We ran GGA-PBEsol on an atomic Br adsorbate on the (100)-oriented surface of copper (Cu) in #225 ((9 -1 1) vicinal without reconstruction, 11.4 Å wide terraces separated by steps running along [011], step-bound Br with bonds to 2 edge Cu and 2 terrace Cu, Br–Br spacing 7.6 Å along the step) (remark: not checked against measurements) and found that its energy relative to its best terrace site is -0.05 eV.